formula; symmetry; case; theory; result
Au4Cu3In; C2/m, No. 12; neutral Cu vacancy (next to 8 Au and 4 Cu), 32-atom cell; r2SCAN+SOC; density of states within about 0.4 eV of the Fermi level 0.298 states/eV per atom
Mg3Y3IrPt2; P31m, No. 157; neutral antisite Pt on the Mg sublattice, 27-atom cell; DFT (r2SCAN); "mean outward shift of the defect site's first shell of neighbours -0.028 Å; largest shift of a host atom 0.145 Å"